DFT results

| Compound | Symmetry | System | Method | Remark | Result |
|---|---|---|---|---|---|
| Ba2SSe3 | No. 1 | - | MACE-MPA-0 (machine-learned potential) | - | enthalpy of formation -1.4 eV/atom |
| BGa3P4 | No. 38 | - | SG4 | - | lowest ω_opt(Γ) (< 0 if imaginary) 71.60 cm⁻¹ |
| Ca-Cu compound CaCu | No. 63 | - | r2SCAN+D4 | - | calculated band-gap energy 0.0 eV |
| barium calcium ruthenium oxide Ba2CaRuO6 | No. 87 | - | PBEsol | not the ground state | lowest ω_opt(Γ) (< 0 if imaginary) 32.33 cm⁻¹ |
| CaMg2NSb | No. 123 | - | N12-SX | - | calculated minimum direct band gap 0.437 eV |
| NaSTeY | No. 65 | - | MACE-MPA-0 (machine-learned potential) | - | cell volume per atom 27 Å³ per atom |
| barium calcium beryllium nitride BaCaBeN2 | No. 63 | - | HSE06 | - | cell volume per atom 18 Å³ per atom |
| MoSi2-type PdZr2 | - | - | r2SCAN+SOC | - | enthalpy of formation -0.5 eV/atom |
| lithium zinc indium oxide LiZn2InO4 | No. 121 | - | r2SCAN+D3(BJ) | - | lowest ω_opt(Γ) (< 0 if imaginary) 122.3 cm⁻¹; mean electronic dielectric constant ε∞ 4.093; polarization-averaged long-wavelength refractive index 2.023 |
| magnesium gold fluoride MgAuF4 | No. 14 | - | r²SCAN | without LO-TO splitting | maximum zone-center phonon frequency (no LO-TO splitting) 491 cm⁻¹ |
| Ga2Mg2S3Te2 | No. 164 | - | rev-vdW-DF2 | - | bulk modulus 36 GPa |
| rhodium cobalt phosphide RhCoP | No. 216 | - | rev-vdW-DF2 | - | calculated band-gap energy 0.0 eV |
| Mg4SSeTe2 | No. 25 | - | LAK | - | enthalpy of formation -1.2 eV/atom |
| RuZnGa2 | P4/mmm | - | LDA | - | electronic DOS in a window of about ±0.2 eV centered on the Fermi energy 0.514 states/eV per atom; average Fermi velocity 4.736 10⁵ m/s |
| ruthenium monosilicide | No. 14 | with the lattice vectors of CoSi | r2SCAN+SOC | - | electronic DOS in a window of about ±0.2 eV centered on the Fermi energy 0.365 states/eV per atom |
| AsB5N3P | No. 44 | - | r²SCAN | - | me* 0.34 mₑ |